DFT results

HSE06 hybrid DFT gives silver cobalt bromide (Ag₂CoBr₄) (I4̄2m, no. 121) a calculated Eg of 3.4 eV.

HSE06 hybrid DFT predicts that calcium thallium iodide (CaTl₂I₄) (C2/m, no. 12) (uniaxially strained by -3.6% along [010], zero transverse strain) has a calculated Eg of 3.0 eV.